Simulation summary

According to one-shot HSE06 on r2SCAN+rVV10 orbitals and geometries, a free-standing (101) film of 6 cation layers cut from tetragonal (P42/nmc) ZrO2 (indexed on a 3.6 × 3.6 × 5.2 Å cell, bare, doped with 1 Mg for Zr and 1 O vacancy per 45 Å² cell, dopants in the middle layers) (remark: not checked against measurements; the doped film is only metastable; includes a rearrangement of a face) has a solution energy (taking up rock-salt MgO and giving off monoclinic ZrO2) of 1.070 eV per Mg.